DFT results

compound & symmetry & case & functional & remark & result \\
\hline
NiPdAg$_2$O$_4$ (nickel palladium silver oxide) & P2/m & (001) in-plane biaxial strain of +2% & PBE0 & - & computed E$_g$ 2.39 eV \\
CsCu2F3 & Immm & - & HSE & - & lowest zone-centre optic mode frequency (negative when imaginary) 31.52 cm⁻¹ \\
RbMgAgTe$_2$ (rubidium magnesium silver telluride) & I$\bar{4}$m2 & +0.5% uniaxial deformation along [001] & DFT-LDA & - & computed minimum direct energy gap 1.506 eV \\
Pt$_2$AlGaGe$_2$ (platinum aluminum gallium germanide) & P$\bar{4}$m2 & - & r2SCAN+SOC & - & energy relative to the composition-weighted average of PtGaGe and PtAlGe in their F$\bar{4}$3m forms -0.699 meV atom⁻¹ \\
CaTaNbO$_6$ (calcium tantalum niobium oxide) & Cm & - & r2SCAN+rVV10 & - & V/N 13.6 Å3/atom \\
Mg2C3 & C2/m & +3.6% uniaxial strain along [001], other dimensions held & DFT-LDA & - & lowest zone-centre optic mode frequency (negative when imaginary) 233.0 cm⁻¹ \\
Ca4La4IrRu & I4/mmm & - & GGA-PBEsol & - & B$_0$ 39 GPa \\
Cs$_2$Ag$_2$HfS$_4$ (cesium silver hafnium sulfide) & C222 & - & DFT-LDA & doubtful: it includes the strain energy of another functional's geometry & heat of formation -1.12 eV/atom \\